First-principles data

When AsBi2La4N2 (C2/m, #12) is calculated with r2SCAN+rVV10, the interband part of Im ε(ω) at a photon energy of 0.5 eV is 3.7, the interband part of Im ε(ω) at a photon energy of 0.75 eV is 4.3, the interband part of Im ε(ω) at a photon energy of 1 eV is 4.5, the interband part of Im ε(ω) at a photon energy of 1.25 eV is 4.9, the interband part of Im ε(ω) at a photon energy of 1.5 eV is 4.4 and the interband part of Im ε(ω) at a photon energy of 2 eV is 3.9.

When AlAu4 (Cmmm, #65) is calculated with DFT-r2SCAN, the R at λ = 450 nm is 67 %, the R at λ = 550 nm is 79 %, the R at λ = 633 nm is 79 % and the R at λ = 650 nm is 80 %.